Computed values

[RPBE at r2SCAN's lattice] 4H-SiC in P63mc, Al on Si's site next to interstitial O, 4H polytype, charge -1, Cs symmetry, local vibrational mode: the only one, an asymmetric C-O-Si stretch: harm. freq. = 1217 cm^-1
[rev-vdW-DF2] (OH + H)/Si(100)-(2×1) with one pair on every dimer and all pairs oriented alike along the row, band of the Si-O stretch of OH bonded to Si (2 modes per cell) at the reacting site before the step O-H* + HfCl4 → O-HfCl3* + HCl, 1.2 nm² per periodic cell: intensity-weighted ⟨ν̃_harm⟩ = 783 cm^-1
[DFT-r2SCAN] low quartz (silicon(IV) oxide), H-As pair (H_i–As_Si), charge 0, C1 symmetry, local vibrational mode: the highest of 4, mainly a stretch of O-H: harm. freq. = 3581 cm^-1, harmonic wavenumber with deuterium substituted for the hydrogen atom of the defect = 2610 cm^-1, harmonic vibrational frequency with ¹⁸O substituted for ¹⁶O at an O site 0.97 Å from the defect H atom = 3569 cm^-1
[PBEsol at r2SCAN's lattice] m-hafnium dioxide, C substituting for O (CO), charge +4, at a 3-fold site of O, C1 symmetry, local vibrational mode: the 2nd highest of 3, mainly a stretch of O-C (remark: its lab check passed, but had no case like this): harm. freq. = 1174 cm^-1
[RPBE at r2SCAN's lattice] beta-trisilicon tetranitride in P63/m, H-P pair (H_i–P_Si), charge 0, Cs symmetry, local vibrational mode: the 3rd highest of 3, mostly of atoms other than the defect's H, in a phonon gap (remark: its lab check passed, but had no case like this): harm. freq. = 794 cm^-1
[rev-vdW-DF2] clean Si0.75Ge0.25(001)-2×1, band of the wag of SiH2 bonded to two Si (mixed with the twist of SiH2 bonded to two Si; one mode per cell) at the reacting site after the step Si2H6(g) → Si2H5* + H* (at the two atoms of one dimer (bare Si and bare Si)), 2.4 nm² cell (remark: the product may have lower forms): harm. freq. = 625 cm^-1